| formula | space group | method | width of the hyperbolic region [eV] | avg. Im ε_inter for λ from 800 to 2500 nm |
|---|---|---|---|---|
| Ca2Pt4InSb3 | P-4m2 | r²SCAN | 0.00 | 24 |